Computed values

triclinic Al5SbP2As2 in #1 was studied in BLYP+D3(BJ) (remark: doubtful: it includes the strain energy of another functional's geometry), where its enthalpy of formation equals -0.60 eV/atom.
Within DFT-PBE, monoclinic Hf2Si3GeN8 in #8 (remark: doubtful: it includes the strain energy of another functional's geometry) is found to have an enthalpy of formation of -0.91 eV/atom.
Within MACE-MPA-0 (machine-learned potential), monoclinic Ti2GeO6 in #5 is found to have an enthalpy of formation of -2.72 eV/atom.
Within PET-OMAD-S (machine-learned potential), monoclinic GST225 (Ge2Sb2Te5) in #8 is found to have an enthalpy of formation of -0.07 eV/atom. Experimentally, Ge2Sb2Te5 (layered tetradymite-like, P-3m1) has a formation enthalpy of -96.16 kJ/mol (298 K, silver-saturated, extrapolated from 455-505 K, EMF of galvanic cells).
chalcopyrite silver selenogallate was studied in SevenNet-0 (machine-learned potential), where its enthalpy of formation equals -0.46 eV/atom. Measurements on it find a formation enthalpy of -239.4 kJ/mol, or -0.6203 eV/atom (298 K, EMF).
hexagonal Hf3Ru3BiP2 in #174 was studied in DFT-PBE, where its enthalpy of formation equals -0.70 eV/atom.
monoclinic yttrium orthoniobate (YNbO4) in #13 was studied in DFT-PBEsol, where its enthalpy of formation equals -3.30 eV/atom.
paraelectric lithium metatantalate was studied in DFT-PBE, where its enthalpy of formation equals -2.72 eV/atom. Experimentally, LiTaO3 (hexagonal, R3c) has a formation enthalpy of -1419.2 kJ/mol (298 K).
Within DFT (r2SCAN), a 2D sheet of rhombohedral cadmium dichloride (CdCl2) in #166 (thickness 1 layer) (remark: doubtful: it includes the strain energy of another functional's geometry) is found to have an enthalpy of formation of -1.36 eV/atom.
Al4PBi2Sb in P3m1 was studied in PET-OMAD-S (machine-learned potential), where its enthalpy of formation equals -0.04 eV/atom.
Within revTPSS, Janus SnSSe in #156 (remark: doubtful: it includes the strain energy of another functional's geometry) is found to have an enthalpy of formation of -0.42 eV/atom.
monoclinic RuNiPtAl3 in #12 was studied in DFT (r2SCAN), where its enthalpy of formation equals -0.86 eV/atom.